theta-Al2O3 [C2/m], F on O's site next to a vacancy of Al, in its lowest form at each charge by r2SCAN (remark: not checked against measurements) -> Ω_rel at q = 0 -2.1 Å³
an O vacancy near the interface of Al2O3 on GaN(0001), 4.8 Å into the amorphous Al2O3 from interface 1, the Ga face, (0001), of GaN against Al2O3, at a site bonded to 3 Al by HSE06 (remark: one site in one model; this method missed its lab check) -> isotropic Al-27 hyperfine coupling constant of the atom with the largest spin density, charge state +1 335.1 MHz
NiSi (nickel monosilicide) [Pnma], free-standing (100) slab, 0.77 nm thick,, 12 atomic layers thick, terminated on each side by Si 0.87 Å above the next Ni plane before relaxation, ordered top-side N adsorption at 5.4×10¹⁴ atoms/cm², [001] transport at 300 K by r2SCAN (remark: not checked against measurements; partly reconstructed from the ideal cut) -> ballistic-limit G/W 2.31 G₀/nm, area-specific ballistic conductance G_bal/A 0.233 ×10¹⁵ S/m², ballistic conductance per area normalized to the bulk value 0.463, conductivity relative to bulk at the same constant relaxation time 0.228, fraction of the adsorbate-free film's ballistic conductance along the same lattice direction 0.582
Cu (copper) [Fm-3m], C-N interstitial pair, supercell size: 108 sites by PBEsol on rescaled r2SCAN geometries (remark: not checked against measurements; may not be converged with the k-mesh; only an order of magnitude, with no vibrational entropy) -> log10 of the equilibrium association constant K = [XY]/([X][Y]) in dilute solution at 100 °C (pair and free-solute concentrations per host atom) 2.5, log10 of the equilibrium association constant K = [XY]/([X][Y]) in dilute solution at 400 °C (pair and free-solute concentrations per host atom) 1.9